bare Cu(111), ordered monolayer of the thiol C11H25NS (R-SH → RS* + ½ H2, R = 11-aminoundecyl), 5.21 molecules per nm², 2 per cell
functional: BEEF-vdW on rev-vdW-DF2 geometries
remark: this kind of calculation missed its lab check; without the metal adatoms that real thiolates bind; such changes were mostly too negative
change in work function on coating: -0.85 eV

OH-terminated α-Al2O3(0001) with a bridging OH density of 15.3 nm⁻², ordered monolayer of the silanetriol C8H20O3Si (O-H* + R-Si(OH)3 → O-Si(OH)2R* + H2O, R = octyl), 5.11 molecules per square nanometre, with 1 in the computational cell
functional: rev-vdW-DF2
remark: this kind of calculation missed its lab check; such changes were mostly too negative; the silanes aren't cross-linked
change in work function on coating (the step in the vacuum level, with no band bending): 0.98 eV